Simulation summary

Formula & Symmetry & Case & Method & Remark & Result \\
\hline
Ti2CN & I41/amd & Sc migration by the vacancy mechanism, an ordered alloy, on Ti's site, paired with a vacancy of Ti & r²SCAN & this method missed its lab check & activation energy of diffusion at a fixed vacancy concentration 4.52 eV \\
reaction Co(iPr-dad)2* → Co(CH3CH(CH3)NCHCNCH(CH3)CH3)(iPr-dad)* + H* on Co/Si-terminated CoSi(100) precovered with 5.1 Cl per nm² & - & 1.56 nm² cell, iPr-dad: 1,4-diisopropyl-1,4-diazabutadiene & harmonic transition-state theory on r2SCAN+rVV10//rev-vdW-DF2 & the same calculation in rev-vdW-DF2 missed its lab check on clean surfaces' barriers; the energy of spin polarization is rev-vdW-DF2's; the barrier may be far too high, as the path may not begin at the reactant's lowest pose; the slab's lower magnetic state isn't used; may be too fast, as any rise to the separated fragments isn't counted & log10 of the forward rate constant in s⁻¹ (200 °C) 6.2; log10 of the forward rate constant in s⁻¹ (300 °C) 7.3; log10 of the forward rate constant in s⁻¹ (400 °C) 8.1 \\
amorphous phase of GeSe$_{2}$ & - & one CH4 molecule, at rest in the lowest-energy site of one cell, centered 3.45 Å from the nearest atom of the pristine glass, shortest contact H–Se 2.98 Å & r2SCAN+rVV10 & a learned potential made the glass & harmonic wavenumber of the guest with the glass held still (highest mode) 3120 cm-1; harmonic wavenumber of the guest with the glass held still (2nd highest mode) 3120 cm-1; harmonic wavenumber of the guest with the glass held still (3rd highest mode) 3110 cm-1; harmonic wavenumber of the guest with the glass held still (4th highest mode) 2980 cm-1; harmonic wavenumber of the guest with the glass held still (5th highest mode) 1530 cm-1; harmonic wavenumber of the guest with the glass held still (6th highest mode) 1530 cm-1 \\
Pca2₁ Hf$_{0.25}$Zr$_{0.75}$O$_{2}$ with 6.25% Gd on cation sites, compensated by vacancies on 1.56% of O sites & - & 0 GPa, one Zr$_{23}$Hf$_{7}$Gd$_{2}$O$_{63}$ quasirandom supercell, spatially uniform +P to −P switching, tetragonal pathway & r2SCAN+rVV10 & - & mean travel of the anions relative to the cations 0.532 Å; effective charge of an anion over its travel -1.97 e \\
isolated slab with 7 metal-atom layers built from bulk P42/nmc Hf$_{0.5}$Zr$_{0.5}$O$_{2}$ in the (112) orientation & - & indices defined for lattice constants 3.6, 3.6, 5.2 Å, hafnium and zirconium occupying alternate planes, nothing adsorbed & r2SCAN+rVV10 & not checked against measurements; it may have no barrier to the lower form; only metastable & surface stress along the cell's 5.06 Å edge (positive if tensile) -3.37 N/m; surface stress perpendicular to the cell's 5.06 Å edge (positive if tensile) 3.68 N/m; magnitude of the shear surface stress along the cell's 5.06 Å edge 0.01 N/m \\
aluminium nitride & - & Zn-vacancy pair ($\mathrm{Zn_{Al}}$–$\mathrm{V_{Al}}$), charge -1, spin 3/2, about Cs symmetry, nucleus: Al with 4 N at 1.83 to 1.90 Å, 3.86 Å from the atom with the most spin, mean of 2 alike & HSE06 & the isotropic part lacks core polarization & isotropic ²⁷Al hyperfine coupling a -7.74 MHz; axial ²⁷Al hyperfine coupling b (A∥ = a + 2b) 0.43 MHz \\
bare nickel (111) facet & - & etch step HF(g) → F (on 3 Ni) + H (on 3 Ni) (HF breaking its H-F bond), 0.83 nm² supercell & transition-state theory on rev-vdW-DF2//r2SCAN+rVV10 & not checked against measurements & log10 of the rate of crossing the barrier in s⁻¹ (from the gas at 1 Torr, per free site, 25 °C) -1.2; log10 of the rate of crossing the barrier in s⁻¹ (from the gas at 1 Torr, per free site, 250 °C) 0.8; log10 of the rate of crossing the barrier in s⁻¹ (from the gas at 1 Torr, per free site, 600 °C) 2.0; log10 of the rate constant of crossing the barrier in s⁻¹ (from the adsorbed state, 25 °C) 5.9 \\
reaction Rh(MeCp)(chd)* → Rh(chd)* + (MeCp)* on Rh(111) precovered with 10.2 H per nm² & - & 1.57 nm² cell, chd: 1,3-cyclohexadiene & RPBE//rev-vdW-DF2 & the path may rise further; only an estimate, as no saddle converged; the reactant is unbound in this method, so this means little & activation barrier from the adsorbed reactant 0.97 eV \\